- Si(111), with one H on each top Si atom, etch step (*Si)Si(OH)3 + H(g) → *Si• + SiH(OH)3(g) (H• breaking the last Si-Si back bond), 1.15 nm² cell: HSE06-D3(BJ)//r2SCAN+rVV10 with a CCSD(T) cluster correction (remark: not checked against measurements) reactant adsorption energy (negative if bound) -0.01 eV, energy of the separated products relative to the separated reactants -0.95 eV, reaction energy from separated reactants to adsorbed products -1.30 eV, desorption energy E_des of the volatile product 0.35 eV
- H-terminated Ge(110) except at the reaction site, reaction SiH2Br2(g) → SiH2Br* + Br* (dissociative adsorption) at two bonded surface atoms (bare Ge and bare Ge), 1.36 nm² slab cell: HSE06-D3(BJ)//r2SCAN+rVV10 (remark: not checked against measurements) adsorption energy before reaction (negative if bound) -0.61 eV, product energy referenced to the separated reactants -2.11 eV
- amorphous SiO2 with a surface OH concentration of 4.1 × 10¹⁴ cm⁻², etch step (*O)3SiF + HF(g) → (*O)2SiF2 + *OH (HF breaking the Si-O back bond), Si site, starting bonds (Å): F 1.58, O 1.60, O 1.61, O 1.63, cell 1.45 nm²: ωB97M-V//r2SCAN+rVV10 (remark: not checked against measurements; one patch of a glass that a learned potential made; one site of one small amorphous model; the reference surface relaxed to a lower form; the surface is metastable, as it has a lower form) adsorption energy before reaction (negative if bound) -0.53 eV
- hydroxylated wurtzite ZnO(0001), with 5.6 bridging OH per nm², reaction O-Sn(iPr)(NMe2)2* + H2O → O-Sn(iPr)(NMe2)(OH)* + HNMe2 (co-reactant's ligand exchange; following O-H* + Sn(iPr)(NMe2)3 → O-Sn(iPr)(NMe2)2* + HNMe2; the grafted Sn is bonded to one O and one OH of the surface), 1.08 nm² cell: rev-vdW-DF2//r2SCAN+rVV10 (remark: not checked against measurements; the polar slab has an unscreened field) adsorption energy before reaction (negative if bound) -1.05 eV, overall reaction energy, from separated reactants to separated products -0.14 eV, reaction energy from separated reactants to separated products, best site found -1.08 eV, reaction energy from separated reactants to adsorbed products, before desorption -0.94 eV, energy of desorption of the gaseous product 0.80 eV
- hydroxylated monoclinic HfO2(-111) with 2.3×10¹⁴ cm⁻² terminal and 2.3×10¹⁴ cm⁻² bridging OH groups, reaction O-Ti(OiPr)3* + H2O → O-Ti(OH)(OiPr)2* + iPrOH (co-reactant's ligand exchange; following O-H* + Ti(OiPr)4 → O-Ti(OiPr)3* + iPrOH; the grafted Ti is bonded to two O of the surface), 1.31 nm² slab cell: HSE06-D3(BJ)//r2SCAN+rVV10 (remark: not checked against measurements) adsorption energy before reaction (negative if bound) -1.21 eV, overall reaction energy, from separated reactants to separated products 0.32 eV, reaction energy from separated reactants to adsorbed products, before desorption 0.31 eV, energy of desorption of the gaseous product 0.01 eV
- hydroxylated (0001) surface of α-Al2O3 with a bridging OH density of 15.3 nm⁻², reaction O-H* + V(NMe2)4 → O-V(NMe2)3* + HNMe2 (first ligand exchange), 1.37 nm² slab cell: ωB97M-V//r2SCAN+rVV10 (remark: not checked against measurements) adsorption energy before reaction (negative if bound) -0.86 eV, overall reaction energy, from separated reactants to separated products -0.80 eV, reaction energy from separated reactants to separated products, best site found -0.96 eV, reaction energy from separated reactants to adsorbed products, before desorption -1.37 eV, energy of desorption of the gaseous product 0.57 eV
- bare InAs(110), reaction NH3(g) → NH2* + H* (dissociative adsorption; NH2 goes to the In atom and H to the As atom) at two bonded surface atoms (bare In and bare As), 1.57 nm² slab cell: ωB97M-V//r2SCAN+rVV10 (remark: not checked against measurements) adsorption energy before reaction (negative if bound) -1.15 eV, product energy referenced to the separated reactants 0.49 eV
- amorphous form of GaF3, ligand transfer F* + Sn(acac)2 → acac* + SnF(acac), which hands acac to a top Ga atom (originally bonded to 5 F), lateral cell area of 1.39 nm²: RPBE//r2SCAN+rVV10 (remark: not checked against measurements; one site of one small amorphous model) adsorption energy before reaction (negative if bound) -0.55 eV, net reaction energy including product desorption, relative to the separated reactants -0.89 eV, reaction energy from the separated reactants to the adsorbed products, before desorption -0.52 eV, ΔE_des of the gaseous product -0.37 eV
- β-Si3N4(0001) slab with 6.0 NH2 and 6.0 NH surface sites per nm², reaction N-H* + SiH2Me2 → N-SiHMe2* + H2 (first ligand exchange), periodic cell with a 1.50 nm² cross section: HSE06-D3(BJ)//r2SCAN+rVV10 (remark: not checked against measurements) reactant adsorption energy (negative if bound) -0.41 eV, energy of the separated products relative to the separated reactants -0.74 eV, overall reaction energy at the most favourable site found (isolated reactants → isolated products) -0.81 eV, reaction energy from isolated reactants to adsorbed products (before desorption) -0.82 eV, volatile by-product desorption energy 0.08 eV
- α-AlF3(01-12) at its sixfold site, ligand transfer F* + SnCl4 → Cl* + SnFCl3, which hands Cl to a top Al atom (originally bonded to 6 F), 1.92 nm² cell: rev-vdW-DF2//r2SCAN+rVV10 (remark: not checked against measurements) adsorption energy before reaction (negative if bound) -1.11 eV, net reaction energy including product desorption, relative to the separated reactants 0.68 eV, reaction energy from the separated reactants to the adsorbed products, before desorption -1.00 eV, ΔE_des of the gaseous product 1.67 eV
- bare Ag(111) facet, reaction MoCl5 → MoCl4* + Cl* (dissociative adsorption), 1.15 nm² slab cell: RPBE//r2SCAN+rVV10 (remark: not checked against measurements) adsorption energy before reaction (negative if bound) -0.37 eV, product energy referenced to the separated reactants -0.12 eV
- AlN(0001) with 3/4 ML F, relative to top-layer Al, etch step *AlF + HCl(g) → *AlF-Cl + H (on 1 N), where Cl is shared with Al (HCl splitting its H-Cl bond), at a site with one Al that starts bonded to F at 1.67, N at 1.91, N at 1.93 and N at 1.93 Å, 1.00 nm² cell: r2SCAN+rVV10 (remark: not checked against measurements; the polar slab has an unscreened field) reactant adsorption energy (negative if bound) -1.22 eV